DFT results

InI₂ (indium diiodide) (space group Pnna), (001)-oriented surface, 11.0 Å film by HSE06 => surface energy 0.0 J/m²
Ta₄VMo (space group P4/mmm), (110)-oriented surface, 9.0 Å film by PET-MAD-S 1.6 (machine-learned potential) => surface energy 2.7 J/m²